With HSE06 hybrid DFT, we obtain for AlCaNbO₆Sr (F4̄3m, No. 216) (remark: doubtful: the cell and its end members may not have kept one structure) an enthalpy of mixing ΔH_mix from the Fm3̄m end members Sr₂AlNbO₆ and Ca₂AlNbO₆ of 3.034 meV atom⁻¹.